r²SCAN+rVV10 shifted to the HSE06 gap predicts that (H5O2)2(SO4) (P-421c) has an optical absorption edge at 1 μm⁻¹ (direct transitions only) of 8.72 eV, a calculated absorption threshold measured from the band-gap energy of 1.20 eV, an optical absorption edge at 10 μm⁻¹ (direct transitions only) of 9.48 eV, an α_dir(589 nm) of 0.00 per μm and a theoretical maximum power conversion efficiency of a 0.5 μm thick solar cell from direct absorption of 0.0 %.
r²SCAN predicts that DyNi4Cd intermetallic (F-43m) has an average Dy Bader charge of 1.49 e, an average Ni Bader charge of -0.40 e and an average Cd Bader charge of 0.09 e.
r²SCAN gives Zr3InN (C2/m) a ρλ product along the least favorable axis of 78.9 ×10⁻¹⁶ Ω m².
r²SCAN+rVV10 shifted to the HSE06 gap predicts that CuIn2Se3I (Cm) has a long-wavelength limit of the optical refractive index n_∞ of 2.66, an optical permittivity ε_opt of 7.08, a RI at 589 nm of 2.98, a birefringence Δn at long wavelengths of 0.133, a birefringence at a wavelength of 589 nm of 0.194 and an optical absorption edge at 1 μm⁻¹ (direct transitions only) of 1.37 eV.
r²SCAN+rVV10 predicts that C7H10N2O (Pca21) has a number of 2p electrons per carbon atom in filled states of 2.8, a centroid of the occupied C 2p PDOS (E_VBM = 0) of -5.52 eV, a number of 1s electrons per hydrogen atom in filled states of 0.7, a centroid of the occupied H 1s PDOS (E_VBM = 0) of -6.26 eV, a number of 2p electrons per oxygen atom in filled states of 4.8 and a centroid of the occupied O 2p PDOS (E_VBM = 0) of -4.03 eV.
r²SCAN shifted to the HSE06 gap predicts that strontium technetium oxide (SrTcO3) (Pnma) has a calculated absorption threshold measured from the band-gap energy of 0.22 eV, an optical absorption edge at 10 μm⁻¹ (direct transitions only) of 3.25 eV, an α_dir(589 nm) of 0.00 per μm and a theoretical maximum power conversion efficiency of a 0.5 μm thick solar cell from direct absorption of 5.6 %.
r²SCAN+rVV10 shifted to the HSE06 gap gives C21H24O11 (P1) an optical absorption edge at 1 μm⁻¹ (direct transitions only) of 4.45 eV, a calculated absorption threshold measured from the band-gap energy of 0.00 eV, an optical absorption edge at 10 μm⁻¹ (direct transitions only) of 4.45 eV, an α_dir(589 nm) of 0.00 per μm and a theoretical maximum power conversion efficiency of a 0.5 μm thick solar cell from direct absorption of 0.0 %.
r²SCAN gives TaNbRuRh intermetallic (I-4m2) a shortest Nb–Ru distance of 2.76 Å, a shortest Ta–Rh distance of 2.76 Å and a shortest Ta–Ru distance of 2.76 Å.
r²SCAN+U gives LiVPO4 (Cmcm) a volume of 10.1 Å^3/atom.
r²SCAN predicts that Ca2RuAl3 intermetallic (P63/mmc) has a shear modulus μ of 48.8 GPa, an elastic modulus (E) of 120 GPa, a Poisson's ratio of 0.23, a volumetric mass density of 3.66 g/cm3, a bulk modulus B of 73.4 GPa and a universal anisotropy of 0.15.
r²SCAN gives uranium iridium silicide (UIrSi) (Pnma) (remark: metallic, and in good metals electrons carry most of the heat) a ratio of bulk modulus to shear modulus of 2.70, a compressional wave velocity of 4.17 km s⁻¹, a transverse acoustic velocity of 2.08 km s⁻¹, a Debye sound velocity v_D of 2.33 km s⁻¹, a characteristic Debye temperature Θ of 263 K and a minimum lattice thermal conductivity κ_min of 0.67 W/m·K.
r²SCAN gives NASICON-type AgZr2(PO4)3 a number of 2p electrons per oxygen atom in filled states of 5.0 and a centroid of the occupied O 2p PDOS (E_VBM = 0) of -3.33 eV.
r²SCAN gives Cr3GeN (P-421m) a calculated band gap of 0.00 eV.
r²SCAN predicts that Nb6VSn (Cmmm) has an ε_2 at 3 eV excluding the intraband (Drude) term of 19 and an ε_2 at 5 eV excluding the intraband (Drude) term of 14.
r²SCAN+rVV10 predicts that Sr2ZnBi2 intermetallic (Pbcm) has an electron effective mass along c of 0.49 m_0, an electron effective mass along a of 0.93 m_0 and an electron effective mass along b of 1.1 m_0.
r²SCAN+rVV10 predicts that cesium uranium tin telluride (Cs2U2SnTe6) (C2/m) has a saturation magnetisation μ_0M_s of 0.099 T.